Simulation summary

## AgAuPbSn4Bi in I-4
DFT-PBEsol results
calculated density: 9.46 g cm⁻³
formation energy with respect to competing phases: 151 meV per atom
D(E_F): 0.47 per eV per atom

## ZnS in P6₄22
DFT-PBEsol results
heat of formation: -0.66 eV atom⁻¹
observed: ZnS (F-43m): formation enthalpy -205.98 kJ/mol (298 K, more stable of two crystalline forms)

## Y₃O₄F in Cmc2₁, hydrogen at an interstitial site
r2SCAN, against HSE06's band edges results
E_f(H_i⁺) at the VBM referenced to H₂(g): -2.28 eV

## GdLuScH₃O₃ in Imm2
DFT-r2SCAN results
maximum on-site magnetic moment: 6.82 Bohr magnetons
saturation magnetisation μ_0M_s: 0.00 T
energetic preference for ferromagnetism over the lowest-lying alternative ordering: -3 meV per magnetic atom

## Ca₄IrGa₁₂(411) surface in Im-3m
DFT-r2SCAN results
γ_surf: 0.82 J m⁻²

## Li₂HfO₃ in C2/m
DFT-HSE06 results
calculated E_g^dir: 6.32 eV

## Ti₁₁Mo₅N₁₅ in P4mm
DFT-PBEsol results
G-modulus: 182 GPa
Young's modulus E: 457 GPa

## ZnGa2GeP4 in I-42m
DFT-r2SCAN results
donor level depth E_C − E_D (hydrogenic model): 93.8 meV
effective Bohr radius of a hydrogenic donor: 6.4 Å
static relative permittivity ε_r screening a point charge: 11.8

## Co₁₂[BO(OH)₂](OH)₂₃ in P1
r2SCAN+U+rVV10 results
heat of formation: -1.17 eV atom⁻¹

## Lu₈Al₇SbO₂₄ in P-1
DFT-r2SCAN results
net magnetic moment μ: 0.00 μB/atom

## Li₂₉MgZnO(CN₂)₁₅(NH₂) in P1
r2SCAN+rVV10 results
self-trapped hole level depth: 1.63 eV
energy gain upon hole self-trapping: 0.79 eV

## Mn3CoAs4 in P-3m1, (10-10) surface
DFT-r2SCAN results
work function φ: 4.95 eV

## Tm₂YSiO₅N in Cmc2₁
DFT-HSE06 results
remark: 4f levels left out
calculated E_g^dir: 5.85 eV
calculated SOC-corrected band gap: 5.69 eV

## Sr2CuAsTe in P63/mmc
r2SCAN+rVV10 results
G-modulus: 35 GPa
Young's modulus E: 86 GPa

## TiGe53 in F-43m
r2SCANh results
average volume per atom: 22.8 Å3/atom

## LiSr₅Ag₅Mn(AsO₄)₆ in P1
DFT-r2SCAN results
bulk modulus: 68 GPa

## CoAlGeO5 in P-1
DFT-r2SCAN results
G-modulus: 137 GPa
Young's modulus E: 346 GPa

## K₂BaGaTaN₄ in Pnna
DFT-PBEsol results
calculated energy band gap: 1.86 eV

## LiCe2Os3 in C2/m, (001) surface, another cut
DFT-r2SCAN results
γ_surf: 1.11 J m⁻²

## PbHfO₄ in P2/c, neutral oxygen vacancy, μ_O at the O-rich limit
DFT-r2SCAN results
formation energy E_f: 2.54 eV

## arsenolite (As₄O₆)
G₀W₀@r2SCAN (with r2SCAN's spin-orbit coupling added) results
calculated smallest direct gap from G0W0 with spin-orbit coupling: 6.67 eV
calculated difference between the direct and fundamental band gaps (G0W0+SOC): 0.06 eV

## Zr2Ta3Hg2C4 in P-3m1
DFT-r2SCAN results
average volume per atom: 14.4 Å3/atom

## AgSc(CO₃)₂ in P6₃/m
DFT-r2SCAN results
bulk modulus: 79 GPa

## stannite-type Cu₂ZnSiTe₄
PBEsol, with faces that a learned potential relaxed and DFT didn't results
E_f (5 nm NP, from slabs relaxed by MLIP, not DFT): -0.025 eV atom⁻¹

## Y₄Rh₃Pt₉ in I4/mmm
DFT-r2SCAN results
bulk modulus: 184 GPa

## LiTaIr₃ in R-3m
DFT-r2SCAN results
calculated density: 17.11 g cm⁻³
formation energy with respect to competing phases: 158 meV per atom
cohesive energy per atom: 6.66 eV atom⁻¹
D(E_F): 0.48 per eV per atom

## TeO3 in R-3c
r2SCAN+rVV10 results
heat of formation: -1.04 eV atom⁻¹
observed: formation enthalpy -0.902 eV/atom (298 K)

## K2NiF4-type Sr₂MoO₄
DFT-r2SCAN results
calculated density: 5.61 g cm⁻³
formation energy with respect to competing phases: -7 meV per atom
cohesive energy per atom: 5.69 eV atom⁻¹
D(E_F): 0.14 per eV per atom

## Sr₄LaBiTe₄(310) surface in I4/m
r2SCAN+rVV10 results
VBM depth below vacuum: 3.88 eV

## NiCuSb2 in P-3m1, (10-13) surface, no spin
DFT-r2SCAN results
work function φ: 4.46 eV

## KPbCl3 in Pnma
r2SCAN+rVV10 results
average volume per atom: 30.6 Å3/atom

## CuTiSe₂ in P2₁/m
DFT-r2SCAN results
average volume per atom: 19.2 Å3/atom